Computed values

| Compound | Symmetry | Method | Hyperbolic window width [eV] | Average interband ε₂ between 800 and 2500 nm |
|---|---|---|---|---|
| tetragonal Mg₂RuAl | P4mm | DFT (r2SCAN) | 0.00 | 16 |
| monoclinic Y₄SbAsTe₂ | P2/m | r2SCAN+rVV10 | 0.00 | 5.2 |
| tetragonal Ba₂CuGa₇ | P4mm | DFT (r2SCAN) | 0.00 | 30 |
| tetragonal Rb₂TlAg₂Br₇ | I4/mmm | r2SCAN+rVV10 | 0.47 | 5.6 |
| orthorhombic Ta₂Ru₅Rh | Pbam | DFT (r2SCAN) | 0.00 | 50 |
| orthorhombic Cu₃AuGe | Cmcm | DFT (r2SCAN) | 0.00 | 35 |
| tetragonal CaPt₂Zn₄ | P4₂/mnm | DFT (r2SCAN) | 0.00 | 27 |
| tetragonal Ca₂Ir₃GaGe₄ | P-4m2 | DFT (r2SCAN) | 0.00 | 39 |
| Ag5Ga4 | I4/mmm | DFT (r2SCAN) | 0.00 | 65 |
| monoclinic La₃Ru₂Ga₃ | C2/m | DFT (r2SCAN) | 0.00 | 39 |
| tetragonal Ba₂PdPt₃Al₄ | P-4m2 | DFT (r2SCAN) | 0.00 | 37 |
| tetragonal Li₂Mg₃Pt₂Ga | P-4m2 | DFT (r2SCAN) | 0.00 | 39 |
| monoclinic Sc₂Rh₂Ga₃Al | Cm | DFT (r2SCAN) | 0.00 | 31 |
| orthorhombic Mg₂HfIn₄ | Cmmm | DFT (r2SCAN) | 0.00 | 46 |
| rhombohedral Y₄TeS₂ | R-3m | r2SCAN+rVV10 | 0.00 | 34 |
| Ca5Mg3 | I4/mcm | DFT (r2SCAN) | 0.00 | 25 |